Computed values

DFT (PBEsol) gives In3GaPAs3 (P1) a mean atomic volume of 26.1 A^3/atom. DFT (r2SCAN) predicts that the (110) facet of V2WFe (Fm-3m) (6.2 Å thick layer) (remark: doubtful: the reference from which the result counts may be unsound) has a surface energy of 2.64 J m-2. hybrid DFT (HSE06) predicts that Hf2SnGeO8 (Pmmm) has a theoretical widest gap in the density of states around E_F of 3.399 eV and a theoretical E_LUMO − E_HOMO of 3.399 eV. hybrid DFT (HSE06) predicts that the (100) facet of V5Al (Cmmm) (6.4 Å thick layer) has a theoretical band-gap energy of 0.00 eV. PBEsol+DMFT predicts that a Se_S center in cubic titanium disulfide (Fd-3m) (dopant: Se, 12.5%) has a largest long-lived d-shell local moment in the paramagnetic state of 0.000 μ_B and a largest equal-time local magnetic moment of any d shell of 1.439 μ_B. DFT (PBEsol) predicts that a thin film exposing the (0001) face of Co3Pd (approximately 8 Å thick) has a lattice parameter along the a axis of 5.123 Å, a mean distance to the closest neighbouring atom of 2.428 Å and a thickness between the outermost atoms of 6.190 Å. DFT (r2SCAN) predicts that a Hg_Al center in cubic titanium trialuminide (sublattice concentration 1/24) has a lattice parameter along the a axis of 3.969 Å, an average nearest-neighbor distance at the 12-coordinate dopant site of 2.848 Å and a volume change per atom of 0.979 %. hybrid DFT (HSE06) gives the (10-10) facet of Hf2Co3Al (P63/mmc) (8.7 Å thick layer) a spin polarization ratio near the Fermi energy of 12.09 % and a maximum local spin moment of 1.958 μ_B. DFT (PBEsol) gives an In_Si center in CaIrAl4Si2 (P4/mmm) (sublattice concentration 1/8) a DOS within ~0.4 eV of E_F of 0.236 states/eV per atom. PET-MAD-S 1.6 (machine-learned potential) predicts that the (010) facet of SrSn5 (Immm) (13.9 Å thick layer) has a surface energy of 0.59 J m-2. GAM predicts that U3ReO12 (Im-3m) has a mean atomic volume of 17.1 A^3/atom. hybrid DFT (HSE06) predicts that ordered Cd0.5Hg0.5S (I-42d) has a lattice parameter along the a axis of 5.900 Å, a c-axis lattice parameter of 11.82 Å, a theoretical density of 6.086 g cm⁻³, a mean distance to the closest neighbouring atom of 2.553 Å and a closest atom–atom distance of 2.548 Å. hybrid DFT (HSE06) predicts that Bi substituting for Se (site 4 of 6) in Sn2Ge2Se3Te (Pm) (1 in 12) has a theoretical widest gap in the density of states around E_F of 0.812 eV and a theoretical E_LUMO − E_HOMO of 0.000 eV. DFT (r2SCAN) predicts that the (10-10) facet of Y2RhGa3 (P63/mmc) (9.4 Å thick layer) has a mean distance to the closest neighbouring atom of 2.762 Å, a geometric slab thickness excluding atomic radii of 8.123 Å and a closest atom–atom distance of 2.606 Å. hybrid DFT (HSE06) gives Ba3SrPBr5 (Imm2) a theoretical density of 4.027 g cm⁻³, a mean distance to the closest neighbouring atom of 3.174 Å, a lattice parameter along the a axis of 4.761 Å, a b-axis length of 18.48 Å, a c-axis lattice parameter of 8.720 Å and an average distance from Sr to its 6 nearest neighbors of 3.140 Å. r2SCAN+rVV10 gives the (010) facet of Tl2ZrSe3 (P21/m) (4.0 Å thick layer) an electron affinity χ of 3.63 eV.